Computed values

Task: estimate the r2SCAN+U result for F6 Mo1 Ti1 (C2/m, #12).
Answer: n(Ti 3d) per atom summed over filled states 1.9, VBM-referenced center of mass of the occupied Ti 3d partial DOS -3.64 eV, n(Mo 4d) per atom summed over filled states 3.8, VBM-referenced center of mass of the occupied Mo 4d partial DOS -3.86 eV, n(F 2p) per atom summed over filled states 5.6 and VBM-referenced center of mass of the occupied F 2p partial DOS -5.96 eV